Formula, Symmetry, Case, Method, Remark, Result
cubic tantalum nitride, #225, "random distribution of O on the N sublattice, 5.8 defects per 100 lattice sites, i.e. 12% of the N sublattice", PBEsol, "the perfect host distorts too; many defects may have changed form on relaxing; a cell changed shape, which a film might not allow; not fully relaxed", shortest O–O distance 2.39 Å; d_min(O–N) 2.48 Å; d_min(O–Ta) 2.05 Å; shortest N–N distance 2.57 Å; d_min(N–Ta) 2.02 Å; shortest Ta–Ta distance 2.75 Å
α-Al2O3, R-3c, "Ru on Al's site, net spin 1 μB at charge -2 and 2 μB at charge -3, in a metastable form at charge -2", DD-r2SCAN, one charge is never the lowest (negative U), (3-/2-) CTL above the VBM 8.27 eV; (3-/2-) CTL below the CBM 1.88 eV
amorphous InGaZnO4 of low density (5.53 g/cm³), -, "O atom (bonded to 2 In, 1 Ga and 1 Zn; to 1 In, 1 Ga and 1 Zn without the defect; 3.36 Å from the defect) at an O vacancy (charge 0; the missing O was bonded to 2 In and 1 Ga; nearest metals In at 1.5 Å, In at 2.0 Å, Ga at 2.9 Å, Ga at 3.2 Å and In at 3.2 Å)", r²SCAN, such values missed their lab check; a learned potential made the glass, oxygen-17 quadrupolar coupling C_Q 4.52 MHz; EFG asymmetry parameter η 0.50
elementary step CHCHCHCHCCHC* + * → CHCCHCHCCHC* + H* on Ru(10-11), -, -, harmonic transition-state theory on rev-vdW-DF2, "this method missed its lab check on barriers; close to its periodic image, so may depend on the cell's size", base-10 logarithm of the forward reaction rate constant in s⁻¹ at 200 °C 11.2; base-10 logarithm of the forward reaction rate constant in s⁻¹ at 300 °C 11.5; base-10 logarithm of the forward reaction rate constant in s⁻¹ at 400 °C 11.7; base-10 logarithm of the per-site reverse rate constant in s⁻¹ at 300 °C and unit coverages 6.3
substitutional chlorine impurity (Cl_O) in an amorphous oxide of Ga and Zn in the atomic ratio 1:1, -, "site: O, original bonds: O–Ga 1.83 Å, O–Ga 1.88 Å, O–Zn 1.99 Å", HISS, a learned potential made the glass; not checked against measurements; one site in one model; includes a lasting rearrangement of the glass, (-/+) CTL below the CBM 0.25 eV
"mono-F-terminated Si(111), one F per top-layer Si", -, "etch step (*Si)3Si• + CH3F(g) → (*Si)3SiF + CH3(g) (the dangling bond taking F from CH3F), 1.15 nm² supercell", RPBE//r2SCAN+rVV10, r2SCAN+rVV10 missed its lab check on barriers; its electronic state is in doubt; semilocal DFT tends to lower or remove radicals' barriers, activation energy from the adsorbed state 0.60 eV; saddle-point energy relative to the separated reactants 0.67 eV; transition-state energy relative to the adsorbed products 1.26 eV; overall activation barrier including product desorption (maximum energy increase from any state to a subsequent one) 0.67 eV
reaction Mo((CH3)3CN)2(N(CH3)2)2* → Mo((CH3)3CN)2(N(CH3)2)* + N(CH3)2* on Mo(110), -, -, rev-vdW-DF2, this method puts whole depositions too far uphill, reaction energy with each species adsorbed separately -1.05 eV
N on O's site in amorphous In-Ga-Zn oxide (In:Ga:Zn = 1:1:2), -, "at an O site originally bonded to Ga at 1.92 Å, Zn at 1.94 Å, Zn at 2.03 Å, In at 2.20 Å", HISS, "a learned potential made the glass; not checked against measurements, and a related check on crystals missed; one site in one model", "reaction energy for filling the oxygen vacancy with ½N2 (charge state 0 → -1, Fermi level at the CBM, negative if favorable) -0.82 eV; reaction energy for filling the oxygen vacancy with ½N2 (charge state +2 → -1, Fermi level at the CBM, negative if favorable) -1.32 eV"
TiN, Fm-3m, "Mo on Ti's site, rich limits set by the pure elements or spontaneous vacancies, ignoring other compounds", r²SCAN, not checked against measurements, "solution energy of Mo under Ti-rich conditions, relative to bulk Mo 2.35 eV; solution energy of Mo under N-rich conditions, relative to bulk Mo 0.14 eV"
amorphous In-Ga-Zn oxide (In:Ga:Zn = 2:1:2), -, "In atom (bonded to 5 O; 3.74 Å from the defect) at an O vacancy (charge +2; the missing O was bonded to 1 In, 1 Ga and 1 Zn; nearest metals Zn at 2.3 Å, Ga at 2.7 Å, In at 3.0 Å, In at 3.1 Å and Ga at 3.4 Å)", LAK on r2SCAN geometries, "such values missed their lab check, which had only other elements; a learned potential made the glass", indium-115 quadrupolar coupling C_Q 266 MHz
an adatom of K on free-standing monolayer 1T-PtSe2, -, -, dielectric-dependent range-separated hybrid r2SCAN, depends on the cell's size; a charge is only barely stable; such values missed their lab check, (-/0) CTL above the VBM 2.46 eV; (-/0) CTL below the CBM 0.01 eV; vacuum-referenced (0/-1) charge transition level -3.98 eV
the aqueous half-reaction [Co(H3SiO4)(H2O)5]²⁺ + e⁻ ⇌ [Co(H3SiO4)(H2O)5]⁺, -, "ligand, in any protonation state: silicate", LC-ωPBE-D3(BJ)/SMD//B3LYP-D4 with no outer waters and a literature proton hydration energy, the same calculation in ωB97M-V/SMD missed its lab check; the method's mean absolute error on like measurements is 0.44 V, E°_red (vs. SHE) 2.07 V